Computed values

r2SCAN+rVV10 with HSE06 band edges gives the hexagonal CdSe (11-20)/hexagonal MgTe (10-10) interface a valence band lineup (CdSe measured from MgTe) of -0.00142 eV and a conduction band lineup (CdSe measured from MgTe) of -1.66 eV.
r2SCAN+rVV10 with HSE06 band edges gives the hexagonal BeO (11-20)/cubic Mg2Sn (110) interface a valence band lineup (BeO measured from Mg2Sn) of -5.81 eV and a conduction band lineup (BeO measured from Mg2Sn) of 3.74 eV.
r²SCAN gives Cd1 O4 Pb1 Sr1 (Pmc21) a rigidity modulus of 52 GPa and an elastic modulus (E) of 136 GPa.
r2SCAN+rVV10 predicts that cubic CsF (110)/rhombohedral CsGeI3 (11-20) has a work per unit area to separate the interface into two free surfaces of 0.172 J m⁻², a shortest interatomic distance across the interface of 3.08 Å and an interface dipole (ID) of -0.549 eV.
r²SCAN predicts that Be2 Hf1 Ni4 Si2 (P4/mmm) has a cell volume per atom of 11.2 Å3/atom.
r2SCAN+rVV10 gives bcc Na (110)/cubic GaSb (110) (remark: this method failed a lab check: work of separation) a work per unit area to separate the interface into two free surfaces of 0.978 J m⁻².
r2SCAN+rVV10 gives tetragonal CaHI (001)/cubic Si (100), fit 3 a work per unit area to separate the interface into two free surfaces of 0.251 J m⁻², a shortest interatomic distance across the interface of 3.50 Å and an interface dipole (ID) of -0.443 eV.
r2SCAN+rVV10 gives fcc Cu (100)/hexagonal AlN (10-10), fit 2 a shortest interatomic distance across the interface of 1.99 Å and an interface dipole (ID) of 0.336 eV.
r2SCAN+rVV10 predicts that cubic TiRu (110)/rock-salt MgO (100) has a shortest interatomic distance across the interface of 2.09 Å and an interface dipole (ID) of 2.09 eV.
r2SCAN+rVV10 with HSE06 band edges gives the fluorite CaF2 (111)/tetragonal CaMoO4 (112) interface a valence band lineup (CaF2 measured from CaMoO4) of -0.874 eV and a conduction band lineup (CaF2 measured from CaMoO4) of 3.80 eV.
r2SCAN+rVV10 predicts that MAX-phase Ti2AlN (0001)/rhombohedral ZnSnO3 (11-20) (remark: this method failed a lab check: work of separation) has a work per unit area to separate the interface into two free surfaces of 5.24 J m⁻².
r2SCAN+rVV10 gives P63mc MoN(10-10) on Fm-3m ThN(100) a work per unit area to separate the interface into two free surfaces of 2.80 J m⁻², a shortest interatomic distance across the interface of 2.39 Å and a contact potential of 2.02 eV.
r2SCAN+rVV10 predicts that trigonal TiTe2 (0001)/hexagonal GaN (0001)A (remark: this method failed a lab check: work of separation) has a work per unit area to separate the interface into two free surfaces of 0.844 J m⁻².
r2SCAN+rVV10 gives P42/mnm RuO2(100) on I41/amd ZrSiO4(110), fit 2 (remark: this method failed a lab check: work of separation) a work per unit area to separate the interface into two free surfaces of 1.86 J m⁻².
HSE06+SOC gives Ge/Ge0.875Sn0.125 on Si0.25Ge0.75(001) a conduction band lineup (Ge0.875Sn0.125 measured from Ge) of -0.106 eV, a valence band lineup (Ge measured from Ge0.875Sn0.125) of -0.259 eV and a computed band gap of Ge of 0.704 eV.
HSE06+SOC gives the In0.75Ga0.25As–In0.1875Al0.8125As0.5625Sb0.4375 heterointerface on a (001) InP substrate a conduction band lineup (In0.1875Al0.8125As0.5625Sb0.4375 measured from In0.75Ga0.25As) of 1.08 eV, a valence band lineup (In0.75Ga0.25As measured from In0.1875Al0.8125As0.5625Sb0.4375) of 0.0198 eV, a computed band gap of In0.75Ga0.25As of 0.448 eV and a computed band gap of In0.1875Al0.8125As0.5625Sb0.4375 of 1.55 eV.